Computed values

Calculations on HCOOH adsorbate on the clean (0001) surface of ruthenium (adsorbed without dissociation, 0.99/nm²) with r2SCAN+rVV10 (remark: at best metastable, as a reacted form is lower in r2SCAN+rVV10) yield a shortest bond from adsorbate O to surface Ru of 2.16 angstrom, a largest Δr(C–O) upon adsorption of -0.044 angstrom, a largest Δr(O–H) upon adsorption of 0.041 angstrom and a largest Δr(C–H) upon adsorption of -0.005 angstrom.